compound	space group	theory	remark	ω_max(Γ) [cm-1]
SnInAu	P4₂/mmc, No. 131	HSE06 hybrid DFT	without LO-TO splitting	144